Simulation summary

We ran r2SCAN meta-GGA on RhP3 [Im-3] (remark: without LO-TO splitting) and found that its top zone-centre optical mode is 477 cm-1. We ran r2SCAN meta-GGA on kyanite (Al<sub>2</sub>SiO<sub>5</sub>) [P-1] (remark: without LO-TO splitting) and found that its top zone-centre optical mode is 1021 cm-1. When Ag<sub>3</sub>Cl<sub>2</sub>F [I4/mmm] is calculated with r2SCAN meta-GGA (remark: has imaginary modes; without LO-TO splitting), the top zone-centre optical mode is 287 cm-1. When LaBN<sub>2</sub> [P-1] is calculated with r2SCAN meta-GGA (remark: without LO-TO splitting), the top zone-centre optical mode is 1215 cm-1. We ran r²SCAN+U on MnFeP<sub>4</sub>O<sub>12</sub> (manganese iron cyclotetraphosphate) [C2/c] (remark: without LO-TO splitting) and found that its top zone-centre optical mode is 1318 cm-1. We ran r²SCAN+U on AlMnFrF<sub>6</sub> [Imma] (remark: has imaginary modes; without LO-TO splitting) and found that its top zone-centre optical mode is 618 cm-1. We ran r2SCAN meta-GGA on perovskite NbCaO<sub>3</sub> (remark: without LO-TO splitting) and found that its top zone-centre optical mode is 682 cm-1. When ScYBa<sub>2</sub>O<sub>5</sub> [Cmc2<sub>1</sub>] is calculated with r2SCAN meta-GGA (remark: without LO-TO splitting), the top zone-centre optical mode is 636 cm-1. When NbKS<sub>2</sub> [P6<sub>3</sub>/mmc] is calculated with r2SCAN meta-GGA (remark: without LO-TO splitting), the top zone-centre optical mode is 407 cm-1. We ran r²SCAN+rVV10 on SbAsTe<sub>3</sub> [C2/m] (remark: without LO-TO splitting) and found that its top zone-centre optical mode is 193 cm-1. When SrGeAs<sub>2</sub> [I-42d] is calculated with r²SCAN+rVV10 (remark: has imaginary modes; without LO-TO splitting), the top zone-centre optical mode is 282 cm-1. When K<sub>3</sub>SbSeS<sub>3</sub> [R3c] is calculated with r²SCAN+rVV10 (remark: without LO-TO splitting), the top zone-centre optical mode is 370 cm-1. When BiAgCaSr [F-43m] is calculated with r²SCAN+rVV10 (remark: without LO-TO splitting), the top zone-centre optical mode is 147 cm-1. When BaSrSi4O4N4 [P1] is calculated with r2SCAN meta-GGA (remark: without LO-TO splitting), the top zone-centre optical mode is 1025 cm-1. We ran r2SCAN meta-GGA on zinc-blende BeS [F-43m] (remark: without LO-TO splitting) and found that its top zone-centre optical mode is 564 cm-1. We ran r2SCAN meta-GGA on Nd<sub>2</sub>O<sub>4</sub> [C2/m] (remark: without LO-TO splitting) and found that its top zone-centre optical mode is 864 cm-1. When Ga<sub>2</sub>TeS<sub>2</sub> [Cc] is calculated with r²SCAN+rVV10 (remark: without LO-TO splitting), the top zone-centre optical mode is 389 cm-1. When WO<sub>3</sub> (tungsten trioxide) [P-42<sub>1</sub>m] is calculated with r2SCAN meta-GGA (remark: has imaginary modes; without LO-TO splitting), the top zone-centre optical mode is 1029 cm-1. When SrIn<sub>2</sub>S<sub>4</sub> (strontium indium sulfide) [Fddd] is calculated with r²SCAN+rVV10 (remark: without LO-TO splitting), the top zone-centre optical mode is 368 cm-1. When double perovskite La<sub>2</sub>LiSbO<sub>6</sub> is calculated with r2SCAN meta-GGA (remark: without LO-TO splitting), the top zone-centre optical mode is 660 cm-1. When CrP<sub>2</sub>O<sub>7</sub> [P2<sub>1</sub>] is calculated with r²SCAN+U (remark: without LO-TO splitting), the top zone-centre optical mode is 1232 cm-1. When Zr<sub>2</sub>Y<sub>2</sub>N<sub>3</sub> [C2/m] is calculated with r2SCAN meta-GGA (remark: without LO-TO splitting), the top zone-centre optical mode is 526 cm-1. We ran r2SCAN meta-GGA on thallium indium disulfide-III [P6<sub>3</sub>/mmc] (remark: without LO-TO splitting) and found that its top zone-centre optical mode is 289 cm-1. We ran r2SCAN meta-GGA on SrSeO<sub>3</sub> (strontium selenite) [P2<sub>1</sub>/c] (remark: without LO-TO splitting) and found that its top zone-centre optical mode is 828 cm-1.